Computed values

Within PET-OMat-S+D3(BJ) (machine-learned potential), a two-dimensional structure of monoclinic Sc2BiSbSe4Te2 (space group Cm, #8) (1L nanosheet) is found to have a cleavage energy of 0.53 J/m2.
Within mBJ, rhombohedral Na2TaNbO6 (space group R3, #146) (remark: doubtful) is found to have a mean electron mass of 3.90 m_e.